Within HISS, N at the B position in Cr2NiB2 (space group P4/mbm) (substitution level 1/16) (remark: doubtful: the run may have ended in a false, metastable or unconverged electronic or spin state) is found to have a density of states within about 0.4 eV of the Fermi energy of 0.354 states/eV per atom.
Pb substituting for Bi (8-fold site) in MgLa3Bi5 (space group P63/mcm) (1 in 20) was studied in HSE06, where its density of states within about 0.4 eV of the Fermi energy equals 0.461 states/eV per atom.
Ni2CuAl5 (space group R3m) was studied in HISS, where its density of states within about 0.4 eV of the Fermi energy equals 0.281 states/eV per atom.
Within PBEsol, Yb4Os7Ge6 (space group Im-3m) is found to have a density of states within about 0.4 eV of the Fermi energy of 1.915 states/eV per atom.
Within MS0, Mg substituting for Zn in LaZnIn (space group P63mc) (1 in 8) is found to have a density of states within about 0.4 eV of the Fermi energy of 0.323 states/eV per atom.
Within r²SCAN+D3(BJ)-ATM, Ga substituting for Ge (9-fold site) in Y5Ge6 (space group Cmmm) (16.7% Ga) is found to have a density of states within about 0.4 eV of the Fermi energy of 0.462 states/eV per atom.
When Fe5Si3 (P63/mcm) is measured, the ordered moment is 1.55 μB (Mn5Si3 type, for Fe, other of two inequivalent Fe sites). Within r2SCAN, xifengite (Fe5Si3) is found to have a density of states within about 0.4 eV of the Fermi energy of 0.701 states/eV per atom, a spin polarisation near the Fermi level of -60.85 % and a largest on-site spin moment of 2.317 μB.
Within HSE06, a neutral O interstitial in V6WO12 (space group R-3) (cell size N_atoms = 38) (remark: doubtful: the average over energy may be far from the value at the Fermi level itself, and can even change the other way) is found to have a density of states within about 0.4 eV of the Fermi energy of 0.092 states/eV per atom and a spin polarisation near the Fermi level of 100 %.
Y2MnNi4P3 (space group P-4m2) was studied in HSE06 (remark: doubtful: the cell isn't fully relaxed), where its density of states within about 0.4 eV of the Fermi energy equals 0.354 states/eV per atom, its spin polarisation near the Fermi level equals -1.67 % and its largest on-site spin moment equals 4.112 μB.
Neutral Sn on the Zr site in HfZrSnN (space group P-6m2) (cell size N_atoms = 32) was studied in r²SCAN+rVV10+SOC, where its density of states within about 0.4 eV of the Fermi energy equals 0.414 states/eV per atom.
Within SG4, Hf substituting for Y (15-fold site) in Y5As3 (space group P63/mcm) (1 in 20) is found to have a density of states within about 0.4 eV of the Fermi energy of 0.694 states/eV per atom.
Within optB88-vdW, C at the B position in Zr2B (space group R-3m) (substitution level 1/8) is found to have a density of states within about 0.4 eV of the Fermi energy of 0.715 states/eV per atom.
YScAgCu (space group P4mm) was studied in LDA, where its density of states within about 0.4 eV of the Fermi energy equals 0.869 states/eV per atom.
Ba4Ag2N (space group P21/m) was studied in MS-PBEl, where its density of states within about 0.4 eV of the Fermi energy equals 0.666 states/eV per atom.
CsCd4P2Bi (space group C2/m) was studied in PBEsol, where its density of states within about 0.4 eV of the Fermi energy equals 0.146 states/eV per atom.
CrRh2Sn (space group I4/mmm) was studied in TM, where its density of states within about 0.4 eV of the Fermi energy equals 0.528 states/eV per atom and its largest on-site spin moment equals 2.856 μB.